| formula | case | method | remark | energy change on moving the solute from a substitutional site in bulk Au to the most stable segregation site [eV] |
|---|---|---|---|---|
| sulfur at the Σ5 (310)[001] symmetric tilt grain boundary in fcc gold | 0.54 nm² per solute atom | RPBE | the same calculation in r2SCAN missed its lab check | -0.72 |